Compound & Symmetry & System & Theory & Result \\
\hline
CuThAsO & P4/nmm & (100) slab, film thickness 7.9 Å & HSE06 hybrid DFT & theoretical bandgap energy 0.45 eV \\
HfAu4Ga & - & (100) film, about 7 Å thick ({110} on the underlying tetragonal axes) & HSE06 hybrid DFT & theoretical bandgap energy 0.00 eV \\
ordered MgS$_{0.5}$Te$_{0.5}$ & R3m & neutral native S interstitial, calculated in a cell of 64 atoms & HISS+SOC & theoretical largest E$_g$ near the Fermi energy 2.472 eV; theoretical HOMO-LUMO energy gap ΔE$_{HL}$ 2.472 eV \\
In$_5$PdZr & P4/mmm & neutral Zr-on-Pd antisite, calculated in a cell of 28 atoms & r2SCAN meta-GGA & mean outward relaxation of the nearest neighbours around the defect 0.073 Å; largest displacement of a host atom 0.100 Å \\